compound, space group, functional, mean-field estimate of the ordering temperature [K], paramagnetic Curie temperature θ_p [K], spin wave (SW) bandwidth W_SW [meV], largest spin-wave velocity [km/s]
CaMn2Ga9, P6/mmm, r2SCAN, 607, -202, 331, 88